MgCo6P4 (space group P-6m2), uniaxially strained by -1% along [0001]
functional: LAK
density of states within about 0.4 eV of the Fermi level: 0.571 states/eV per atom
energy relative to the unstrained cell: 0.653 meV/atom
uniaxial stress, positive in tension: -2.142 GPa

Fe4O3F5 (space group Amm2), uniaxially strained by -0.75% along [010]
functional: DFT (PBEsol)
remark: doubtful
density of states within about 0.4 eV of the Fermi level: 0.389 states/eV per atom
spin polarisation near the Fermi level: -7.04 %

Mo8N5 (space group P-4m2)
functional: r2SCAN meta-GGA
density of states within about 0.4 eV of the Fermi level: 0.574 states/eV per atom

Zn4SO7 (space group F-43m)
functional: r2SCAN+rVV10
density of states within about 0.4 eV of the Fermi level: 0.099 states/eV per atom